Computed values

According to PBE, Ru₇Rh₃ (P3m1, no. 156) (biaxially strained by +3% in the (10-10) plane) has a near-Fermi-level density of states (DOS, window half-width ≈ 0.2 eV) of 1.050 states/eV per atom.
At the GFN1-xTB (tight binding) level, Si₅C₄Ge (P3m1, no. 156) (at 16 GPa) shows a near-Fermi-level density of states (DOS, window half-width ≈ 0.2 eV) of 0.107 states/eV per atom.
At the PBEsol level, BaSrHgAs₂ (P3m1, no. 156) ([1-100] axis strained uniaxially by +4.5%) (remark: doubtful) shows a near-Fermi-level density of states (DOS, window half-width ≈ 0.2 eV) of 0.131 states/eV per atom.
At the PBEsol level, NbCo (P-6m2, no. 187) shows a near-Fermi-level density of states (DOS, window half-width ≈ 0.2 eV) of 1.278 states/eV per atom, an average Fermi velocity of 3.190 10⁵ m/s, a spin polarization around the Fermi energy of -11.87 % and a maximum local spin moment of 0.682 Bohr magnetons.
According to PBE+D3(BJ), VSnS4 (P-3m1) (-1% uniaxial strain along [1-100]) (remark: doubtful) has a near-Fermi-level density of states (DOS, window half-width ≈ 0.2 eV) of 0.274 states/eV per atom and a spin polarization around the Fermi energy of 91.56 %.
At the LDA level, Mn₆Cd₂CN (P4/mmm, no. 123) shows a near-Fermi-level density of states (DOS, window half-width ≈ 0.2 eV) of 1.085 states/eV per atom, a spin polarization around the Fermi energy of -6.53 % and a maximum local spin moment of 2.418 Bohr magnetons.
At the PBEsol level, WCu (P4/nmm, no. 129) (biaxially strained by -0.8% in the (100) plane) shows a near-Fermi-level density of states (DOS, window half-width ≈ 0.2 eV) of 0.537 states/eV per atom, an average Fermi velocity of 3.979 10⁵ m/s, a strain energy per atom of 1.759 meV per atom and an average in-plane stress (σxx + σyy)/2 (tensile > 0) of -2.327 GPa.
At the r2SCAN level, MoVS₄ (P-6m2, no. 187) shows a near-Fermi-level density of states (DOS, window half-width ≈ 0.2 eV) of 0.078 states/eV per atom, a spin polarization around the Fermi energy of -39.75 % and a maximum local spin moment of 0.988 Bohr magnetons.
According to revPBE+D3(BJ), Li₃Hg (Fm-3m, no. 225) (+1.6% (110) biaxial strain, out-of-plane dimension fixed) has a near-Fermi-level density of states (DOS, window half-width ≈ 0.2 eV) of 0.419 states/eV per atom and an average Fermi velocity of 7.890 10⁵ m/s.
At the r2SCAN level, La2Sc2Si3 (P-6m2) (at 1.5 GPa) shows a near-Fermi-level density of states (DOS, window half-width ≈ 0.2 eV) of 1.224 states/eV per atom.
At the PBEsol level, Sr2HfRuO6 (I4/m) (+2.4% uniaxial strain along [100]) shows a near-Fermi-level density of states (DOS, window half-width ≈ 0.2 eV) of 0.271 states/eV per atom, a spin polarization around the Fermi energy of -91.44 %, a maximum local spin moment of 1.382 Bohr magnetons, a strain energy per atom of 4.357 meV per atom and an applied uniaxial stress (σ > 0 for tension) of 4.794 GPa.
According to WC, heazlewoodite (nickel subsulfide) ([11-20] axis strained uniaxially by -0.8%) has a near-Fermi-level density of states (DOS, window half-width ≈ 0.2 eV) of 0.381 states/eV per atom, a strain energy per atom of 0.407 meV per atom and an applied uniaxial stress (σ > 0 for tension) of -1.325 GPa.
According to PBEsol, HfNbNi₆ (P-6m2, no. 187) (in the unit cell of HfZrNi₆) has a near-Fermi-level density of states (DOS, window half-width ≈ 0.2 eV) of 0.585 states/eV per atom.
At the optB88-vdW level, Zr₅Al₂C₃ (R-3m, no. 166) shows a near-Fermi-level density of states (DOS, window half-width ≈ 0.2 eV) of 0.301 states/eV per atom.
At the PBEsol level, Mo2NbCN2 (Pm) (-3.6% biaxial strain in the (001) plane, other dimensions held) shows a near-Fermi-level density of states (DOS, window half-width ≈ 0.2 eV) of 0.376 states/eV per atom, a strain energy per atom of 69.56 meV per atom and an average in-plane stress (σxx + σyy)/2 (tensile > 0) of -30.11 GPa.
At the PBE+D3 level, In₂AlAsSb₂ (P3m1, no. 156) (in the unit cell of Ga₂AlAsSb₂) shows a near-Fermi-level density of states (DOS, window half-width ≈ 0.2 eV) of 0.044 states/eV per atom.
According to PBE, Pt₂CdZn (P4/mmm, no. 123) has a near-Fermi-level density of states (DOS, window half-width ≈ 0.2 eV) of 0.238 states/eV per atom and an average Fermi velocity of 10.28 10⁵ m/s.
At the LDA level, Ti₂Nb₂VN₅ (I4mm, no. 107) (biaxially strained by +2% in the (100) plane) shows a near-Fermi-level density of states (DOS, window half-width ≈ 0.2 eV) of 0.523 states/eV per atom.
According to LDA, L12 ScPd₃ (Pm-3m, no. 221) has a near-Fermi-level density of states (DOS, window half-width ≈ 0.2 eV) of 0.712 states/eV per atom, an average Fermi velocity of 3.595 10⁵ m/s, a Voigt–Reuss–Hill shear modulus of 77.68 GPa, a Young's modulus (Voigt–Reuss–Hill average) of 205.0 GPa, a c11 of 255.1 GPa and a c12 of 156.1 GPa.
According to rSCAN, Ag₃BO₃ (silver orthoborate) (R32, no. 155) (remark: doubtful: the average over energy may be far from the value at the Fermi level itself, and can even change the other way) has a near-Fermi-level density of states (DOS, window half-width ≈ 0.2 eV) of 0.204 states/eV per atom.
At the RPBE level, C15 YPt₂ shows a near-Fermi-level density of states (DOS, window half-width ≈ 0.2 eV) of 0.591 states/eV per atom.
According to LDA, ZrSi₃C₄ (R3m, no. 160) has a near-Fermi-level density of states (DOS, window half-width ≈ 0.2 eV) of 0.245 states/eV per atom.
According to PBEsol, PtWSi (P-62m, no. 189) (at 3 GPa) has a near-Fermi-level density of states (DOS, window half-width ≈ 0.2 eV) of 0.509 states/eV per atom.
According to AM05+SOC, C15 CsBi₂ (remark: doubtful: the k-mesh, or the interpolation on it, may be too coarse) has a near-Fermi-level density of states (DOS, window half-width ≈ 0.2 eV) of 0.548 states/eV per atom.
According to PBEsol, W₃Mo₂ (Fmmm, no. 69) (-3% (001) biaxial strain, out-of-plane dimension fixed) has a near-Fermi-level density of states (DOS, window half-width ≈ 0.2 eV) of 0.528 states/eV per atom and an average in-plane stress (σxx + σyy)/2 (tensile > 0) of -25.10 GPa.
According to vdW-DF-cx, Sn₂GeSi (C2/m, no. 12) (remark: doubtful) has a near-Fermi-level density of states (DOS, window half-width ≈ 0.2 eV) of 0.063 states/eV per atom.
According to PBEsol, CoMnP (P-62m, no. 189) ([1-100] axis strained uniaxially by +1.5%) has a near-Fermi-level density of states (DOS, window half-width ≈ 0.2 eV) of 0.581 states/eV per atom, a spin polarization around the Fermi energy of -23.75 %, a maximum local spin moment of 2.678 Bohr magnetons, a strain energy per atom of 2.063 meV per atom and an applied uniaxial stress (σ > 0 for tension) of 4.150 GPa.
According to r2SCAN, NiTi martensite (biaxially strained by -3% in the (010) plane) has a near-Fermi-level density of states (DOS, window half-width ≈ 0.2 eV) of 0.529 states/eV per atom, an average Fermi velocity of 2.225 10⁵ m/s, a strain energy per atom of 16.15 meV per atom and an average in-plane stress (σxx + σyy)/2 (tensile > 0) of -6.915 GPa.
According to rev-vdW-DF2, HfPdTe₂S₂ (P2/m, no. 10) has a near-Fermi-level density of states (DOS, window half-width ≈ 0.2 eV) of 0.296 states/eV per atom.
According to PBEsol, Th₂BiPTe₂ (P-4m2, no. 115) has a near-Fermi-level density of states (DOS, window half-width ≈ 0.2 eV) of 0.429 states/eV per atom.
According to revPBE, TiNbSi₄ (F222, no. 22) (biaxially strained by +1% in the (100) plane) has a near-Fermi-level density of states (DOS, window half-width ≈ 0.2 eV) of 0.271 states/eV per atom.
At the PW91 level, Ta3VC2N2 (P3m1) shows a near-Fermi-level density of states (DOS, window half-width ≈ 0.2 eV) of 0.577 states/eV per atom.